When the (010) ordered Ta<sub>0.5</sub>Nb<sub>0.5</sub>Al<sub>3</sub> surface in C2/m, no. 12 (5.7 Å film) is calculated with r²SCAN, the electronic DOS in a window of about ±0.2 eV centered on the Fermi energy is 0.526 states/eV per atom.